Computed values

When AlB$_2$ in P6/mmm (under uniaxial strain of +1% in the [0001] direction) is calculated with r²SCAN, the average strain perpendicular to the loading direction is -0.004 %.
We ran r2SCAN+D3(BJ) on Sn$_2$S$_2$SeTe in P3m1 (under uniaxial strain of -0.5% in the [1$\bar{1}$00] direction) and found that its average strain perpendicular to the loading direction is 0.154 %.